First-principles data

Compound  System  Method  Remark  ¹⁷O C_Q [MHz]  Electric-field-gradient (EFG) asymmetry η
amorphous InGaZnO4 (cooled at 3 K/ps)  O atom (bonded to 2 Ga and 1 Zn; 3.49 Å from the defect) at interstitial H (charge +1; as a hydroxyl; nearest metals In at 2.3 Å, Zn at 2.4 Å, Zn at 2.4 Å, Ga at 2.7 Å and In at 2.8 Å)  DFT-r2SCAN  such values missed their lab check; a learned potential made the glass; includes a lasting rearrangement of the glass  4.64  0.89